When rock-salt ZrN is calculated with DFT-r2SCAN, the density is 7.25 g/cm³, the E_hull (compound itself excluded from the hull) is -124 meV per atom and the total density of states (TDOS) at E_F is 0.33 per eV per atom. In experiments on it, the density is 7.349 g/cm³ (NaCl type, X-ray density).
When Co2AsO6 (P312, trigonal) is calculated with DFT-r2SCAN, the density is 5.76 g/cm³, the cohesive energy (E_coh) is 4.43 eV per atom and the total density of states (TDOS) at E_F is 0.417 per eV per atom.
When ZnZrS2Cl2 (P-3m1, trigonal) is calculated with r2SCAN+D4, the m_h* along the lightest direction is 0.34 mₑ, the energy separation between the highest and second-highest valence bands at the VBM k-point is 0.00 eV and the average in-plane hole effective mass is 0.34 mₑ.
We ran DFT-HSE06 on HfTiO4 (Cmm2, orthorhombic) and found that its theoretical energy band gap is 4.26 eV. Experimentally, HfTiO4 (orthorhombic, Pbcn) has an optical gap of 3.42 eV (film, annealed, indirect allowed transition, XPS Hf:Ti 0.38:0.62, optical absorption).
We ran a learned potential, quasi-harmonic to first order, on a structure that the potential relaxed and DFT didn't on Zr5Hg3Cd (I4mm) and found that its MLIP-predicted CLTE at T = 300 K, averaged over the three axes is 10.6 ppm/K, its average coefficient of linear thermal expansion between 300 and 1000 K from a machine-learned interatomic potential is 10.8 ppm/K, its Grüneisen parameter γ at 300 K (MLIP) is 1.76, its (∂P/∂T)_V at 300 K from a machine-learned interatomic potential is 3.35 MPa/K, its lattice thermal expansion coefficient (1/a)(da/dT) at 300 K with an ML potential is 14.5 ppm/K and its b-axis CTE at 300 K (ML potential) is 14.5 ppm/K.
When CsK2P11 (R32, rhombohedral) is calculated with r2SCAN+rVV10, the magnetic moment per atom is 0.00 Bohr magnetons per atom.
We ran r2SCAN, from the Fermi surface on YZnSn (P63/mmc) and found that its average plasma frequency ω_p is 2.21 eV.
We ran rev-vdW-DF2 on MgIn2Te4 (P-42m) and found that its formation enthalpy is -0.45 eV per atom.